Simulation summary

Formula  Space group  Case  Functional  Result
hexagonal LaTaSi3  P63/mmc  (10-10) surface, sites: 1  RPA, on RPBE's structures  E_ads(H) from the RPA -0.37 eV; E_ads(S) from the RPA -1.81 eV; ΔΔE_ads(H − S) at the RPA level 1.44 eV
orthorhombic ZrGe3  Cmcm  (010) surface, sites: 1  RPA, on RPBE's structures  E_ads(H) from the RPA -0.21 eV